First-principles data

| formula | symmetry | system | method | ΔE$_{sub}$ [eV] |
|---|---|---|---|---|
| La5Ag4Al | P4/mmm | Tl substituting for Al, 1 in 4 | r2SCAN | -0.20 |
| LaNiP | P6$_{3}$/mmc, #194 | oxygen-on-phosphorus substitution ($\mathrm{O_{P}}$), 1 in 12 | r2SCAN | 0.10 |